Within HLE17, the (100) surface of Ga2BN3 [Imm2] (7.4 Å film) is found to have an electron affinity of 4.3 eV.
An atomically thin sheet of BiSbTe₃ was studied in WC, where its electron affinity equals 4.5 eV.